First-principles data

crystal; space group; case; functional; work function [eV]
GaMnNi₂; I4/mmm, tetragonal; (100)-oriented surface, film thickness 3.8 Å; GGA-PBE; 4.23